Calculated properties

Crystal & System & Method & Remark & E_seg (best site, relative to the matching site in bulk NiAl, negative if bound) [eV] \\
\hline
W substituting for Ni at the Σ3 (112)[1-10] symmetric tilt grain boundary in CsCl-type NiAl & segregant areal density 1.24 nm^-2 & RPBE & not checked against measurements & -0.52 \\